First-principles data

(H3O)LiSO4 (Pna21), holes in the valence band by r2SCAN + spin-orbit coupling (remark: The holes are so heavy that they may hop rather than move in bands, which the calculation assumes) -> highest power factor over relaxation time (300 K) 7.6 ×10¹⁰ W/(m K² s), highest power factor over relaxation time (600 K) 7.9 ×10¹⁰ W/(m K² s), highest power factor over relaxation time (900 K) 6.7 ×10¹⁰ W/(m K² s)
Mn(SeO4)2 (C2/m) by r2SCAN+rVV10 -> highest phonon frequency 1045 cm-1, highest longitudinal phonon frequency at gamma 1045 cm-1, mean phonon frequency 415 cm-1, Debye temperature of the mean phonon frequency 796 K, widest phonon gap 118 cm-1, zero point energy 77.2 meV/atom
half-Heusler NbRuSb, electrons in the conduction band by HSE06 + spin-orbit coupling -> Seebeck coefficient at 300 K (doping 1e+18 per cm³) -441 μV/K, Seebeck coefficient at 300 K (doping 1e+19 per cm³) -248 μV/K, Seebeck coefficient at 300 K (doping 1e+20 per cm³) -91 μV/K, Seebeck coefficient at 300 K (doping 1e+21 per cm³) -36 μV/K
K2GeSe3 (P-1), holes by r2SCAN + spin-orbit coupling -> highest power factor over relaxation time (300 K) 13 ×10¹⁰ W/(m K² s), highest power factor over relaxation time (600 K) 16 ×10¹⁰ W/(m K² s), highest power factor over relaxation time (900 K) 15 ×10¹⁰ W/(m K² s)